1. Ag/Rh(111) (single adatom, B step, triangular microfacet): GGA-PBEsol distance to the nearest Rh atom (at the step's foot) 2.72 Å, Bader charge (at the step's foot) 0.08 e, magnitude of its Hirshfeld spin moment (at the step's foot) 0.00 μB